First-principles data

| Formula | Case | Functional | Remark | Net spin on all the Al atoms [electrons] | Net spin on all the Ga atoms [electrons] | Net spin on all the Hf atoms [electrons] | Net spin on all the O atoms [electrons] |
|---|---|---|---|---|---|---|---|
| theta-alumina | Hf_Al-Ga_Al associate, charge state 0, total spin 1/2, Al sites with CN = 4 (avg. Al–O 1.77 Å) and CN = 6 (avg. 1.93 Å), point group ≈ C1 | PBEsol on HSE06 geometries | this charge is never the stable one | 0.13 | 0.16 | 0.28 | 0.43 |